Q: What does r2SCAN give for orthorhombic W2ThSiC [Cmcm]?
A: The shear modulus is 89 GPa and the Young's modulus is 234 GPa.

Task: estimate the r²SCAN+rVV10 result for orthorhombic Li2C2 [Immm].
Answer: shear modulus 31 GPa and Young's modulus 75 GPa

Q: What does r2SCAN give for Mg6MnO8 [Fm-3m]?
A: The shear modulus is 114 GPa and the Young's modulus is 274 GPa.

Task: estimate the r²SCAN+rVV10 result for pilsenite (Bi4Te3) [R-3m].
Answer: shear modulus 22 GPa and Young's modulus 55 GPa

Task: estimate the r2SCAN result for tetragonal WAl2O6 [P42/mnm].
Answer: shear modulus 144 GPa and Young's modulus 361 GPa

Task: estimate the r2SCAN result for Y2AsS [R-3m].
Answer: shear modulus 59 GPa and Young's modulus 144 GPa

Task: estimate the r2SCAN result for orthorhombic Al3Tm2 [Fdd2].
Answer: shear modulus 49 GPa and Young's modulus 122 GPa

Q: What does r2SCAN give for tetragonal VNdO4 [I41/amd]?
A: The shear modulus is 43 GPa and the Young's modulus is 115 GPa.